DFT results

With DFT-PBEsol, we obtain for LaLuCu₂O₂S₂ (P4mm, No. 99) a static εr of 22.2.
With DFT-PBEsol, we obtain for VIrGe (F-43m) (remark: doubtful) a static εr of 44.3.
With DFT-PBEsol, we obtain for BeZn₃S₃Se (R3m, No. 160) a static εr of 8.9.
Calculations on LaOH (F-43m, No. 216) with DFT (LDA) yield a static εr of 16.6.
Calculations on ordered Mg₀.₂Cd₀.₂Zn₀.₆S (R3m, No. 160) with DFT-PBEsol yield a static εr of 8.8.
Calculations on KTe (Pbam, No. 55) ((001) biaxial strain, ε = -2.4%) with DFT-r2SCAN yield a static εr of 13.1.
Calculations on RbScO₂ (P6₃/mmc, No. 194) with DFT-r2SCAN yield a static εr of 16.7.
Calculations on ordered Ga₀.₄Al₀.₆P₀.₆As₀.₄ (Imm2, No. 44) (P = 3 GPa) with DFT-r2SCAN yield a static εr of 10.4.